NH$_{2}$NH on acac-precovered Ir(111) (3.1 acac/nm²), 1.61 nm² cell, acac: acetylacetonate | optB88-vdW//rev-vdW-DF2 (remark: the same calculation in rev-vdW-DF2 missed its lab check on clean surfaces; the layer rearranges into a higher form than its reference, and a lower one may exist; the layer has a lower arrangement that the search missed; the search may have missed a lower arrangement of the layer) | reaction energy of formation from gaseous NH$_{3}$ and gaseous H$_{2}$ 1.10 eV
Ge on Si's site near the interface of SiO2 on Si0.75Ge0.25(001) strained to Si, 1.8 Å into the amorphous SiO2 from interface 2, at a site bonded to 4 O, Fermi level at the VBM of Si0.75Ge0.25, against Ge and Si | HISS (remark: one site in one model; not checked against measurements) | ΔH$_{f}$ (q = 0) 3.48 eV
CH3O adsorbed on Rh(111) precovered with 2.5 Me-amd per nm², 1.57 nm² cell, Me-amd: N,N'-dimethylacetamidinate | rev-vdW-DF2 (remark: this method missed its lab check on clean surfaces) | formation energy E$_{f}$ with respect to gaseous CH$_{4}$, H$_{2}$O and H$_{2}$ 0.93 eV
O_i in low-density a-InGaZnO$_{4}$ (ρ = 5.24 g/cm³), mean across sites, E$_{F}$ at CBM, reservoir ½O$_{2}$ | HSE06 (relaxed in HSE06) (remark: a learned potential made the glass; not checked against measurements, and a related check on crystals missed) | charged-state formation energy (q = -1) 0.11 eV
hfac adsorbed on Al/Cu-terminated θ-CuAl2(101), hfac: hexafluoroacetylacetonate | rev-vdW-DF2 (remark: this method missed its lab check; the surface itself rearranges) | formation energy referenced to gas-phase H$_{2}$O, CH$_{4}$, HF and H$_{2}$ 7.54 eV
Al on Si's site near the interface of SiO2 on the polar faces of Al0.25Ga0.75N, 1.9 Å into the amorphous SiO2 from interface 2, the N face, (000-1), of Al0.25Ga0.75N against SiO2, at a site bonded to 1 N + 3 O, Fermi level at the VBM of Al0.25Ga0.75N, against fcc Al and Si | hybrid DFT (HSE06) (remark: one site in one model; a hybrid's energy for a metal is a doubtful reference; not checked against measurements) | ΔH$_{f}$ (q = 0) 1.33 eV | ΔH$_{f}$ (q = -1) 2.63 eV